{"formula": "HgSb2O6", "sg": "P-31m", "xc": "HSE06 hybrid DFT", "V/N [Å^3/atom]": 13.3}
{"formula": "HfIrGe", "sg": "F-43m", "xc": "DFT (PBE)", "V/N [Å^3/atom]": 19.5}
{"formula": "monoclinic CuMnO₃", "sg": "Cm", "xc": "r2SCAN meta-GGA", "V/N [Å^3/atom]": 9.2}
{"formula": "W2CrB5", "sg": "Amm2", "xc": "r2SCAN meta-GGA", "V/N [Å^3/atom]": 9.0}